Simulation summary

Cd$_{5}$MgSSe$_{5}$ (space group P3m1, trigonal) was studied in r²SCAN, where its median optical transition energy E$_{med}$ equals 5.516 eV.